compound & system & functional & remark & result \\
\hline
iodine–lutetium neutral-atom pair in isolation & lowest electronic state found, spin-unrestricted & scalar-relativistic CCSD(T) & unlike r2SCAN's & excess of α over β electrons at an interatomic distance of 0.4 Å 2; excess of α over β electrons at an interatomic distance of 1 Å 0.00; excess of α over β electrons at an interatomic distance of 1.2 Å 2; excess of α over β electrons at an interatomic distance of 1.3 Å 2; excess of α over β electrons at an interatomic distance of 1.6 Å 0.00 \\
H3O⁺-mediated Ga–O bond hydrolysis in Ga(OH)F(H2O)–OGa(OH)2(H2O) (Ga2O3 cluster model) in aqueous solution & 3 further explicit waters, etchant at 1 mol/L, hydrolysis & r2SCAN-D4/SMD//B3LYP-D4 & this method missed its lab check; the change with temperature is unreliable; the metal has fewer neighbors than in many solids, so may react far more easily than its film; the metal may hold too few waters; ωB97M-V's barriers on metals are below measured ones; forms with a further bridge, which can be much lower, were left out & common logarithm of the transition-state theory (TST) rate per bond per second in 1 molar etchant at 80 °C 7.1; common logarithm of the transition-state theory (TST) rate per bond per second in 1 molar etchant at 160 °C 7.0 \\
bare Mo(110) & reaction Hf(NMe2)4 → C8H23HfN4* + H* (by C-H scission; Hf(NMe2)4 = tetrakis(dimethylamido)hafnium) at a full inhibitor layer of acetylacetone (enol) (bound by Hacac → C5H7O2* + ½ H2; 3.3 per nm²), 1.54 nm² cell, gas at 10 Pa & transition-state theory on optB88-vdW//r2SCAN+rVV10 & not checked against measurements; a product has no bond to the surface, and might desorb; assumes that the H is carried off; with estimated vibrations & log10 of the net rate per site in s⁻¹ at 150 °C, ignoring competing reactions -21.4; log10 of the net rate per site in s⁻¹ at 250 °C, ignoring competing reactions -18.5; log10 of the net rate per site in s⁻¹ at 350 °C, ignoring competing reactions -16.5 \\
β-phase Si3N4(0001) with mixed surface termination, 6.0 NH2 plus 6.0 NH per nm² & etch step (*N)2(*NH)Si(NH2) + HF(g) → (*N)2(*NH)SiF + NH3(g) (HF replacing NH2, with a neighbouring group of the surface as the proton's relay), 1.50 nm² cell & HSE06-D3(BJ)//r2SCAN+rVV10 & not checked against measurements & adsorption energy E_ads prior to reaction, with negative values for exothermic adsorption -0.72 eV; reaction energy at infinite separation of both reactants and products -0.87 eV; energy of reaction from the isolated reactants to the adsorbed products, without desorption -1.27 eV; desorption energy of the volatile product 0.40 eV \\
monoclinic HfO2 & point defect Mo_i, net spin 1 μB at charge -1 and 0 μB at charge -2 & HSE06 & such energies were too low in their lab check & vertical photoionization energy for electron emission from charge state -2 1.34 eV \\
HfCl4 on Cl-terminated Si0.5Ge0.5(100)-(2×1), with one Cl per dimer atom & coverage 0.82 per nm², intact & rev-vdW-DF2//r2SCAN+rVV10 & not checked against measurements; one random arrangement of the alloy & adsorption energy (negative if bound) -0.30 eV \\
polar Pca2_1 Hf0.5Zr0.5O2(001) slab between the (110) faces of two molybdenum electrodes shorted together & 8 cation planes thick, ordered alloy, bcc Mo strained to fit the film, abrupt single-domain model, polarization counted from cubic fluorite, with 1/2 O added for each outermost cation at its top interface, polarized toward the top interface & LDA on r2SCAN+rVV10 geometries & not checked against measurements; includes any change in the interface's reconstruction & uncorrected change in energy on oxygen uptake by the stoichiometric interface, with O2 at 0 K as reference -4.68 eV per O added \\
wet-etch step in which aqueous HF2⁻ breaks the Si-N bond of the SiCN cluster model Si(CH3)(OH)2-NHSiH3 & 3 further explicit waters, etchant at 1 mol/L, associative path & ωB97M-V/SMD//B3LYP-D4 & this method missed its lab check; ωB97M-V's Si-N barriers are far below those from measured etch rates & largest free energy barrier at 25 °C measured from the reactants or any preceding minimum 63.0 kJ/mol; common logarithm of the transition-state theory (TST) rate per bond per second in 1 molar etchant at 25 °C 1.7; log_10 of the per-bond second-order Eyring rate constant (M⁻¹ s⁻¹) at 25 °C in the dilute limit 1.7 \\